First-principles data

Task: estimate the PET-OMAD-S (machine-learned potential) result for hexagonal PdLi (No. 187) (+1.5% biaxial strain in the (10-10) plane).
Answer: lowest Γ-point phonon frequency excluding acoustic modes (imaginary reported as negative) 178.9 1/cm

Task: estimate the CHGNet 0.3.0 (machine-learned potential) result for perovskite SnBaO3 (+0.5% uniaxial strain along [111]).
Answer: lowest Γ-point phonon frequency excluding acoustic modes (imaginary reported as negative) 68.67 1/cm

Q: What does PET-OMat-S (machine-learned potential) give for tetragonal MoCuKN2 (No. 115)?
A: The lowest Γ-point phonon frequency excluding acoustic modes (imaginary reported as negative) is 45.02 1/cm.

Q: What does r2SCAN meta-GGA give for cubic IrSi2 (No. 225) (+1.2% uniaxial strain along [001])?
A: The lowest Γ-point phonon frequency excluding acoustic modes (imaginary reported as negative) is 270.8 1/cm.

Q: What does DFT (PBEsol) give for Zn2SSe (R3m) (-1.2% uniaxial strain along [0001])?
A: The lowest Γ-point phonon frequency excluding acoustic modes (imaginary reported as negative) is 60.84 1/cm, the average ε_∞ is 6.709 and the directionally averaged long-wavelength refractive index is 2.590.

Task: estimate the SevenNet-0 (machine-learned potential) result for SrAu2Se4 (I41/a).
Answer: lowest Γ-point phonon frequency excluding acoustic modes (imaginary reported as negative) 10.25 1/cm

Task: estimate the PET-OMAD-S (machine-learned potential) result for tetragonal Al6CuAg (No. 123).
Answer: lowest Γ-point phonon frequency excluding acoustic modes (imaginary reported as negative) 74.89 1/cm

Q: What does MACE-MPA-0 (machine-learned potential) give for NaLiTi4O8 (F-43m)?
A: The lowest Γ-point phonon frequency excluding acoustic modes (imaginary reported as negative) is 112.7 1/cm.

Q: What does GFN1-xTB (tight binding) give for a sheet of PtS2?
A: The lowest Γ-point phonon frequency excluding acoustic modes (imaginary reported as negative) is 252.7 1/cm.

Task: estimate the PET-MAD-S 1.6 (machine-learned potential) result for orthorhombic HfSnO4 (No. 65).
Answer: lowest Γ-point phonon frequency excluding acoustic modes (imaginary reported as negative) 118.5 1/cm

Q: What does PET-OMAD-S (machine-learned potential) give for a 2D slab of W2Se3O?
A: The lowest Γ-point phonon frequency excluding acoustic modes (imaginary reported as negative) is 108.9 1/cm.

Q: What does PET-MAD-S 1.6 (machine-learned potential) give for LiCu3Si2 (P-3m1)?
A: The lowest Γ-point phonon frequency excluding acoustic modes (imaginary reported as negative) is 65.48 1/cm.

Q: What does DFT (PBEsol) give for hexagonal Ga2Sr (No. 191) (-1.5% uniaxial strain along [1-100])?
A: The lowest Γ-point phonon frequency excluding acoustic modes (imaginary reported as negative) is 70.07 1/cm.

Task: estimate the PET-OMAD-S (machine-learned potential) result for InGa4AlN6 (P3m1).
Answer: lowest Γ-point phonon frequency excluding acoustic modes (imaginary reported as negative) 61.26 1/cm

Task: estimate the DFT (PBEsol) result for a sheet of Sb2SeTe2.
Answer: lowest Γ-point phonon frequency excluding acoustic modes (imaginary reported as negative) 50.59 1/cm

Q: What does PET-OMat-S (machine-learned potential) give for rhombohedral Au2BrI (No. 160)?
A: The lowest Γ-point phonon frequency excluding acoustic modes (imaginary reported as negative) is -38.24 1/cm.

Task: estimate the PBE+D3(BJ) result for rhombohedral In2SeS (No. 160) (+0.75% biaxial strain in the (0001) plane).
Answer: lowest Γ-point phonon frequency excluding acoustic modes (imaginary reported as negative) 41.55 1/cm

Q: What does PET-OMAD-S (machine-learned potential) give for monoclinic AlB4P5 (No. 8) (remark: doubtful: the cell isn't fully relaxed)?
A: The lowest Γ-point phonon frequency excluding acoustic modes (imaginary reported as negative) is 159.1 1/cm.

Task: estimate the PET-OMat-S (machine-learned potential) result for Co9Mn5 (P3m1).
Answer: lowest Γ-point phonon frequency excluding acoustic modes (imaginary reported as negative) 38.89 1/cm

Q: What does PET-OMat-S (machine-learned potential) give for tetragonal MoTiCa2O6 (No. 87)?
A: The lowest Γ-point phonon frequency excluding acoustic modes (imaginary reported as negative) is -130.8 1/cm.

Q: What does SevenNet-0 (machine-learned potential) give for rhombohedral Al2InScO6 (No. 146)?
A: The lowest Γ-point phonon frequency excluding acoustic modes (imaginary reported as negative) is 160.2 1/cm.

Task: estimate the DFT (PBE) result for trigonal SnGeSi4 (No. 156) (+1.5% uniaxial strain along [1-100], other dimensions held).
Answer: lowest Γ-point phonon frequency excluding acoustic modes (imaginary reported as negative) 59.32 1/cm

Q: What does rigid-ion Morse (force field) give for rutile SnO2 (No. 136) (+2.25% shear strain between [100] and [001])?
A: The lowest Γ-point phonon frequency excluding acoustic modes (imaginary reported as negative) is 171.0 1/cm.

Q: What does PET-MAD-S 1.6 (machine-learned potential) give for AsNbSe4 (Cmmm)?
A: The lowest Γ-point phonon frequency excluding acoustic modes (imaginary reported as negative) is -133.0 1/cm.

Task: estimate the r2SCAN meta-GGA result for orthorhombic InLiOTe (No. 25) (-2.25% biaxial strain in the (001) plane) (remark: doubtful: it relaxed to a cell whose proportions differ from the given one's by over 8%).
Answer: lowest Γ-point phonon frequency excluding acoustic modes (imaginary reported as negative) 59.87 1/cm

Task: estimate the MACE-MPA-0 (machine-learned potential) result for cubic BP (-1.5% biaxial strain in the (001) plane).
Answer: lowest Γ-point phonon frequency excluding acoustic modes (imaginary reported as negative) 498.9 1/cm

Task: estimate the SevenNet-l3i5 (machine-learned potential) result for hexagonal Sn2Mn3Ti3 (No. 187).
Answer: lowest Γ-point phonon frequency excluding acoustic modes (imaginary reported as negative) 68.69 1/cm

Task: estimate the DFT (PBEsol) result for rhombohedral Cd2SeTe (No. 160) (-3% biaxial strain in the (0001) plane).
Answer: lowest Γ-point phonon frequency excluding acoustic modes (imaginary reported as negative) 27.29 1/cm

Task: estimate the DFT (PBE) result for hexagonal Tl (No. 194) (-0.5% biaxial strain in the (0001) plane) (remark: doubtful: the k-mesh, or the interpolation on it, may be too coarse).
Answer: lowest Γ-point phonon frequency excluding acoustic modes (imaginary reported as negative) 30.24 1/cm

Q: What does PET-OMat-S+D3(BJ) (machine-learned potential) give for rhombohedral GaIn2Sc2N5 (No. 160)?
A: The lowest Γ-point phonon frequency excluding acoustic modes (imaginary reported as negative) is 74.91 1/cm.

Q: What does PET-MAD-S 1.6 (machine-learned potential) give for trigonal WMo2S9 (No. 164)?
A: The lowest Γ-point phonon frequency excluding acoustic modes (imaginary reported as negative) is 10.16 1/cm.

Task: estimate the DFT (PBE) result for monoclinic AlInSc4N6 (No. 12) (+1% uniaxial strain along [001]).
Answer: lowest Γ-point phonon frequency excluding acoustic modes (imaginary reported as negative) 128.7 1/cm